Calculated properties

Crystal; Symmetry; Case; Functional; Remark; Result
(100) Al₂ZnCu₂ surface; Pmmn; film thickness 8.1 Å; r2SCAN+rVV10; -; density of states within about 0.2 eV of the Fermi level 0.333 states/eV per atom
β-beryllium oxide; -; substitutional Ge impurity at the Be site (GeBe), substitution level 1/16; DFT (LDA); doubtful: it includes the strain energy of another functional's geometry; substitution energy 6.8 eV